Computed values

According to r²SCAN+U, NbMnNa3O5 (P-1, no. 2) has a largest atomic moment of 4.20 μB, a magnetisation of 0.00 T and a lead of parallel spins over the best other order of -9 meV per magnetic atom.
According to DFT (r2SCAN), SnEuSr2S4 (Cmmm, no. 65) has a density of 4.47 g/cm³, an energy above competing phases of 55 meV/atom and a cohesive energy of 4.52 eV/atom.
According to r²SCAN+rVV10, VBi2O5 (I4mm, no. 107) has a magnetic moment of 0.00 μB/atom.
According to DFT (r2SCAN), VSiC2 (R-3m, no. 166) has a formation energy of 0.13 eV/atom.